CoV in Pm-3m
functional: r²SCAN+SOC
net spin moment: 0.98 μB/atom